{"compound": "Pnma Co2Si(101) on Pnma Sr2Sn(001)", "method": "r2SCAN+rVV10", "remark": "this method failed a lab check: work of separation", "work of interfacial separation [J m⁻²]": 2.16}
{"compound": "cubic cesium hexachlorostannate (111)/cubic cesium tellurium chloride (111)", "method": "r2SCAN+rVV10 with HSE06 band edges", "hole barrier from Cs2SnCl6 into Cs2TeCl6 [eV]": -1.30, "electron barrier from Cs2TeCl6 into Cs2SnCl6 [eV]": -0.574}
{"compound": "α-W(110)/orthorhombic yttrium orthoaluminate (001) interface", "method": "r2SCAN+rVV10", "shortest film–substrate distance [Å]": 2.04, "interfacial dipole energy [eV]": 1.80}
{"compound": "cubic rubidium fluoride (100)/tetragonal AlInP2(100) [zincblende (110)], fit 2", "method": "r2SCAN+rVV10 with HSE06 band edges", "hole barrier from RbF into AlInP2 [eV]": -4.21, "electron barrier from AlInP2 into RbF [eV]": 1.35}